Computed values

According to r2SCAN+rVV10, an isolated slab with 6 metal-atom layers built from bulk ferroelectric Pca21 ZrO2 in the (100) orientation (polar axis along c, 1 O per surface replaced by 2 Cl each, per 26 Å² cell) (remark: not checked against measurements) has a surface stress component parallel to the 5.06 Å lattice vector (positive = tensile) of -2.59 N/m, a surface stress perpendicular to the 5.06 Å cell edge (tensile positive) of -4.67 N/m and an absolute value of the shear surface stress τ_xy with x parallel to the 5.06 Å lattice vector of 1.85 N/m.